- O vacancy with added F near the amorphous Al₂O₃/amorphous InGaZnO₄ interface, in the amorphous Al₂O₃, 0.4 Å away from interface 2: DFT-HSE06 (remark: one site in one model; includes a wider rearrangement of the stack; an unsure charge correction; a lower structure may be missing; not checked against measurements) binding energy (positive if bound) relative to a free F atom (Fermi level at the VBM of amorphous InGaZnO4) 2.27 eV, binding energy (positive if bound) relative to a free F atom (Fermi level at mid-gap of amorphous InGaZnO4) 3.58 eV, binding energy (positive if bound) relative to a free F atom (Fermi level at the CBM of amorphous InGaZnO4) 4.89 eV
- threefold-coordinated Si site (two Si neighbors, one O neighbor) with F added to its dangling bond near the SiO₂/Si(001) boundary, Si side of interface 1, d = 1.3 Å: HISS (remark: one site in one model; the site was built around H, so may be tight; a lower structure may be missing; not checked against measurements) binding energy (positive if bound) relative to a free F atom (charge 0 before and after) 6.32 eV, binding energy (positive if bound) relative to a free F atom (Fermi level at the VBM of Si) 5.92 eV, binding energy (positive if bound) relative to a free F atom (Fermi level at mid-gap of Si) 6.32 eV, binding energy (positive if bound) relative to a free F atom (Fermi level at the CBM of Si) 6.32 eV